Simulation summary

When Tm<sub>3</sub>Cu<sub>4</sub>Si<sub>4</sub> in Immm is calculated with r2SCAN, the plasma energy ħω_p is 3.27 eV, the rms Fermi velocity ⟨v_F²⟩^(1/2) is 5.79 ×10⁵ m/s, the figure of merit ρ<sub>0λ</sub> is 28.9 ×10⁻¹⁶ Ω m², the plasma frequency along the direction where it is lowest is 2.51 eV, the highest plasma frequency ω<sub>p</sub> in any direction is 4.07 eV and the resistivity scaling figure of merit ρλ for the best axis is 20.7 ×10⁻¹⁶ Ω m². We ran r2SCAN on RbLiTeO<sub>3</sub>·2H<sub>2</sub>O in P1 and found that its effective hole mass along a direction 3° from the a axis is 1.5 m₀ and its hole mass 4° off the (010) normal is 30 m₀.